DFT results

Calculations on EuIr2Ti2 (I4/mmm) (with the lattice vectors of CaTi2Ir2) with r²SCAN (remark: without LO-TO splitting) yield a maximum zone-center phonon frequency (no LO-TO splitting) of 298 cm⁻¹.

With r²SCAN, we obtain for CsInTe (P3m1) an εs of 10.5.

Calculations on Br2CdClRb (P21/m) with HSE06 yield a theoretical Eg of 4.25 eV.

Calculations on Hg2Zn3Se4Te (R3m) (+0.5% biaxial strain in the (0001) plane) with Stillinger-Weber (force field) yield a volume of 26.1 Å^3/atom.

With PET-OMat-S (machine-learned potential), we obtain for GePtZr (P21/m) an incompressibility of 110 GPa.

Calculations on B7NP6 (I-4m2) with HSE06 yield an electron effective mass m* of 0.34 m_e.

In experiments on unstrained O2Sn (P42/mnm), the band gap is 3.5 eV (approximate). With HSE06, we obtain for cubic O2Sn (Pa-3) (+1% [111] uniaxial strain) a theoretical Eg of 2.60 eV.

With PBEsol, we obtain for CdF6He2Ti (Fm-3m) a theoretical Eg of 4.89 eV.

Calculations on Zn2HgGe3As6 (C2) with SevenNet-0 (machine-learned potential) yield an incompressibility of 55 GPa.

Calculations on Sc2Se3 (R-3m) with PET-OMat-S+D3(BJ) (machine-learned potential) yield a shear modulus (VRH average) of 23.66 GPa, an aggregate Young's modulus Y (VRH) of 58.98 GPa, an elastic tensor component C11 of 97.86 GPa, an elastic tensor component C12 of 25.25 GPa, an elastic tensor component C13 of 16.38 GPa and an elastic tensor component C33 of 53.94 GPa.

Calculations on AgPS (Pnma) (at a pressure of 3 GPa) with PBEsol yield a DOS near EF (about ±0.4 eV) of 0.067 states/eV per atom.

Calculations on BePb2Zn2Te5 (R3m) with PET-OMat-S (machine-learned potential) yield a formation enthalpy of -0.31 eV per atom.

Calculations on Cl4GaOOs (C2/m) with rVV10 yield a DOS near EF (about ±0.2 eV) of 0.402 states/eV per atom, a shear modulus (VRH average) of 22.54 GPa, an aggregate Young's modulus Y (VRH) of 56.90 GPa and a ν (Hill average) of 0.262.

Calculations on Mo7Ti (P4/mmm) (-1% (001) biaxial strain) with PBEsol yield a wavenumber of the lowest-lying optical phonon at the Brillouin zone centre (negative if imaginary) of 158.8 cm⁻¹.

With HSE06, we obtain for BrCl4ITl2Zr (Cm) (+4.5% (001) biaxial strain) a theoretical lowest direct bandgap of 3.642 eV.

Calculations on BaFeMnP2 (I-4m2) with PBEsol+SOC (remark: doubtful) yield a highest atom-resolved orbital moment mL in absolute value of 0.044 μB.

With BEEF-vdW, we obtain for MgZn3S2Se2 (R3m) (+0.5% uniaxial strain along [0001]) an E_strain of 0.130 meV per atom and an axial stress under uniaxial loading (tensile positive) of 0.461 GPa.

With HSE06, we obtain for GaAlBSb3 (Imm2) a formation enthalpy of 0.08 eV per atom.

With LDA, we obtain for PbSiSn2 (I-42d) an incompressibility of 51 GPa.

Calculations on CrHf4 (I4/m) (with the lattice vectors of Ta4Cr) with PBEsol (remark: without LO-TO splitting) yield a maximum zone-center phonon frequency (no LO-TO splitting) of 258 cm⁻¹.

With HSE06, we obtain for PdSn2 (Fm-3m) (+3% [001] uniaxial strain) (remark: doubtful: the k-mesh, or the interpolation on it, may be too coarse; without LO-TO splitting) a maximum zone-center phonon frequency (no LO-TO splitting) of 140 cm⁻¹.

Calculations on HNSr (I4mm) with HSE06 yield a volume of 14.3 Å^3/atom.

Calculations on CsHSn (P21/m) with PBEsol (remark: doubtful) yield an εs of 10.4.

With PBEsol, we obtain for In2Al3P5 (I-4m2) (remark: doubtful) an electron effective mass m* of 0.33 m_e.